Simulation summary

When CuAlPN₃ (C222₁, #20) is calculated with r²SCANh, the atomic volume is 10 Å3/atom. We ran DFT-r2SCAN on CsRbKP (F4̄3m, #216) and found that its calculated E_gap is 1.6 eV. When Li6Ge2O7 (C2/c) is calculated with DFT-r2SCAN, the mass density is 3.91 g/cc, the signed distance to the hull of all other phases (positive above) is 105 meV/atom and the cohesion energy is 4.51 eV/atom. When K3VO(CO3)(O2)2 (Cm) is calculated with DFT-r2SCAN, the magnetic moment is 0.0 μB/atom. When MgZnGeSe4 (I-4) is calculated with DFT-HSE06, the calculated E_gap is 2.9 eV. When ferric arsenate (FeAsO₄) (Imma, #74) is calculated with r²SCAN+U, the mass density is 4.95 g/cc and the signed distance to the hull of all other phases (positive above) is 69 meV/atom. Experimentally, FeAsO4 (monoclinic, P21/c) has a density of 4.32 g/cm³ (single crystal, specific gravity). We ran r²SCAN+rVV10 on CaSiO(OH)₃Cl (P3, #143) and found that its calculated E_gap is 4.9 eV. When MgPd₂Ga (Fm3̄m, #225) is calculated with DFT-r2SCAN, the smallest unscreened plasma frequency for any polarisation direction is 7.80 eV, the maximum directional plasma frequency ωp,max is 7.80 eV, the rms Fermi velocity is 9.73 10⁵ m/s, the ρλ is 8.0 10⁻¹⁶ Ω m², the product of bulk resistivity and mean free path along the most favourable axis is 8.0 10⁻¹⁶ Ω m² and the (ρλ)_max (worst axis) is 8.0 10⁻¹⁶ Ω m². When Pd5Cu10Sn3 (I4mm) is calculated with DFT-r2SCAN, the E_f is -0.2 eV/atom. We ran r²SCAN+rVV10 on CsMg₄Bi₃ (Cmcm, #63) and found that its atomic volume is 33 Å3/atom. When tantalum tetrachloride (TaCl₄) (C2/m, #12) is calculated with DD-r²SCANH with spin-orbit coupling, the calculated E_gap is 3.0 eV. We ran r²SCAN+rVV10 on NaLuSi₂O₄(OH)₄ (C2, #5) and found that its magnetic moment is 0.0 μB/atom.